Computed values

- β-Si$_{3}$N$_{4}$(0001) (6.0 NH$_{2}$/nm², 6.0 NH/nm²), Si atom (in H8NSi3; bonded to 2 H and N, and to N of the surface) of the adsorbed product of the step N-H* + SiH3(NSi2H6) → N-SiH2(NSi2H6)* + H2, adsorbate coverage of 0.67 per nm²: HSE06 ΔSCF on r2SCAN+rVV10 geometries (remark: its lab check passed, but had no case like this; the product may have lower forms) Si 2p3/2 core-level binding energy (CLBE, from the surface's pre-adsorption vacuum level, aligned to one measured peak) 105.39 eV, Si 2p3/2 BE shift from the substrate signal 0.72 eV